First-principles data

According to DFT-r2SCAN, an Au interstitial defect (Auᵢ) in low quartz (silica) (spin-polarized, total moment 1 μB at charge state 0 and 0 μB at charge state -1, not the lowest-energy structure but a metastable one at charge state 0) (remark: one charge is never the lowest (negative U)) has a ΔQ (0/-1) of 2.82 amu^½ Å and a max. atomic displacement, 0/-1 of 0.22 angstrom.

At the DFT-r2SCAN level, a Ta interstitial defect (Taᵢ) in monoclinic hafnia (net spin moment: 1 μB for charge -2, 0 μB for charge -3) (remark: one charge is never the lowest (negative U); one charge would lose its carrier to a band) shows a ΔQ (-2/-3) of 5.63 amu^½ Å and a max. atomic displacement, -2/-3 of 0.33 angstrom.

At the DFT-r2SCAN level, Ga on Si's site next to Pt on Si's site in diamond cubic Si (Fd-3m) (net spin 1 μB at charge 0 and 0 μB at charge -1) (remark: the spin is unsure) shows a ΔQ (0/-1) of 2.70 amu^½ Å and a max. atomic displacement, 0/-1 of 0.14 angstrom.

According to DFT-HSE06, the vacancy–Si complex (V_N–Si_N) in beta-silicon nitride (N sites: CN = 3 to Si, d_avg = 1.74 Å, and CN = 3 to Si, d_avg = 1.74 Å, M = 1 μB (q = -1), 0 μB (q = -2)) (remark: one charge is never the lowest (negative U)) has a ΔQ (-1/-2) of 1.82 amu^½ Å and a max. atomic displacement, -1/-2 of 0.18 angstrom.